First-principles data

Measurements on AsS (α, realgar, P21/c) find a formation enthalpy of -31.8 kJ/mol (298.15 K). arsenic monosulfide (AsS) in #186 was studied in rev-vdW-DF2, where its formation energy equals 0.3 eV per atom.